Calculated properties

Formula & Space group & Method & Result \\
\hline
LiSi5S & P-3m1 & a calculation of masses (PBEsol's bands fitted to HSE06's, without spin-orbit coupling) & electron Fermi-surface complexity factor calculated with the HSE06 hybrid functional 15.8; HSE06 electron DOS mass 2.16 m₀; smallest principal electron effective mass (HSE06) 0.24 m₀; HSE06 electron effective mass along the heaviest direction 4.32 m₀; minimum vertical separation between the two lowest conduction bands near the CBM (HSE06) 0.26 eV; assured electron complexity factor (HSE06) 15.8 \\
inverse spinel Zn2SnO4 & Imma & hybrid DFT (HSE06) & electron Fermi-surface complexity factor calculated with the HSE06 hybrid functional 1.0; HSE06 electron DOS mass 0.26 m₀; smallest principal electron effective mass (HSE06) 0.26 m₀; HSE06 electron effective mass along the heaviest direction 0.27 m₀; assured electron complexity factor (HSE06) 1.0; assured HSE06 electron DOS effective mass 0.26 m₀ \\
Cd2GeSe4 & I-42m & a calculation of masses (PBEsol's bands fitted to HSE06's, without spin-orbit coupling) & electron Fermi-surface complexity factor calculated with the HSE06 hybrid functional 1.0; HSE06 electron DOS mass 0.20 m₀; smallest principal electron effective mass (HSE06) 0.18 m₀; HSE06 electron effective mass along the heaviest direction 0.29 m₀; minimum vertical separation between the two lowest conduction bands near the CBM (HSE06) 1.28 eV; assured electron complexity factor (HSE06) 1.0 \\
CdI2-type SiS2 & P-3m1 & a calculation of masses (PBEsol's bands fitted to HSE06's, without spin-orbit coupling) & electron Fermi-surface complexity factor calculated with the HSE06 hybrid functional 15.5; HSE06 electron DOS mass 2.39 m₀; smallest principal electron effective mass (HSE06) 0.26 m₀; HSE06 electron effective mass along the heaviest direction 4.84 m₀; minimum vertical separation between the two lowest conduction bands near the CBM (HSE06) 3.00 eV; assured electron complexity factor (HSE06) 15.5 \\
Ca2ZnN2 & I4/mmm & hybrid DFT (HSE06) & electron Fermi-surface complexity factor calculated with the HSE06 hybrid functional 8.5; HSE06 electron DOS mass 4.95 m₀; smallest principal electron effective mass (HSE06) 0.80 m₀; assured electron complexity factor (HSE06) 8.5; assured HSE06 electron DOS effective mass 4.95 m₀; HSE06 hole complexity factor 1.6 \\
ZrSeS & P2_1/m & a calculation of masses (PBEsol's bands fitted to HSE06's, without spin-orbit coupling) & electron Fermi-surface complexity factor calculated with the HSE06 hybrid functional 3.1; HSE06 electron DOS mass 1.54 m₀; smallest principal electron effective mass (HSE06) 0.49 m₀; HSE06 electron effective mass along the heaviest direction 2.09 m₀; minimum vertical separation between the two lowest conduction bands near the CBM (HSE06) 0.00 eV; assured electron complexity factor (HSE06) 2.5 \\
SiAsH & P3m1 & a calculation of masses (PBEsol's bands fitted to HSE06's, with spin-orbit coupling) & electron Fermi-surface complexity factor calculated with the HSE06 hybrid functional 6.9; HSE06 electron DOS mass 1.05 m₀; smallest principal electron effective mass (HSE06) 0.22 m₀; HSE06 electron effective mass along the heaviest direction 0.81 m₀; minimum vertical separation between the two lowest conduction bands near the CBM (HSE06) 1.25 eV; assured electron complexity factor (HSE06) 6.9 \\